HSE06 on r2SCAN geometries gives an O atom (bonded to 1 Ga and 2 Zn; 3.56 Å from the defect) at an O vacancy (charge +2; the missing O was bonded to 1 In and 3 Zn; nearest metals In at 2.0 Å, Zn at 2.0 Å, Zn at 2.3 Å, Zn at 3.1 Å and Zn at 3.2 Å) in amorphous InGaZnO4 with a low mass density of 4.75 g cm⁻³ (remark: such values missed their lab check; a learned potential made the glass) a quadrupole coupling C_Q of ¹⁷O of 4.82 MHz.